Task: estimate the r2SCAN result for intermetallic CoAuAl2 in P4/mmm.
Answer: volume 14 A^3/atom

Task: estimate the r2SCAN result for NaEuMo2O8 in I-4.
Answer: in-plane electron effective mass m*_ab 31 m₀

Task: estimate the r2SCAN+rVV10 result for Y2ZrSe5 (yttrium zirconium selenide) in Cmcm.
Answer: Zr–Se nearest-neighbor distance 2.58 Å and Y–Se nearest-neighbor distance 2.77 Å

Q: What does r2SCAN give for Zr2MnRh in P4/mmm?
A: The optical dielectric constant (real part, 633 nm) is -5.8 and the imaginary part of the relative permittivity at 633 nm is 19.